| Compound | Case | Method | Remark | Result |
|---|---|---|---|---|
| *CH₃NC(CH₃)NCH₂ → *CH₃NC(CH₃)NCH + *H over Ru(10-11) | - | RPBE//rev-vdW-DF2 | - | activation barrier from the adsorbed reactant 0.25 eV; energy of the transition state relative to the gas-phase reactant -1.85 eV |
| loss of one H atom from adsorbed HCOOH to the Mo(110) surface, leaving COOH* and H*, at a chlorine precoverage of 8.9 atoms per nm² | slab area 1.12 × 10⁻¹⁴ cm² per cell | RPBE//rev-vdW-DF2 | the layer rearranges into a higher form than its reference, and a lower one may exist | activation barrier from the adsorbed reactant 2.22 eV; reverse activation barrier from the separately adsorbed products 0.88 eV; energy of the transition state relative to the gas-phase reactant 2.31 eV |